Simulation summary

formula & space group & system & method & ionization energy [eV] \\
\hline
In3AlN3P & P3m1 & (11-20) surface, 3.5 Å thin film & DFT (PBEsol) & 5.40 \\
α-thorium(IV) chloride & - & (110) surface, 9.1 Å thin film & HISS+SOC & 9.81 \\
Ca2NCl & P63/mmc & (11-20) surface, 7.2 Å film & hybrid DFT (HSE06) & 3.68 \\
Te2SeO7 & Pmn2_1 & atomically thin sheet, 2L & DFT (r2SCAN) & 8.43 \\
Ga2AlAs3 & C2 & (100) surface, 18.0 Å thin film & rSCAN & 5.36 \\
BeGeN2 & Pna2_1 & (010) surface, 11.8 Å thin film & DFT (r2SCAN) & 6.25 \\
Ba2CdP2 & Cmc21 & (100) surface, 6.7 Å film & DFT (r2SCAN) & 3.39 \\
Ag2Zn2TeO6 & C2/m & (010) surface, 13.8 Å thin film & DFT (PBEsol) & 5.11 \\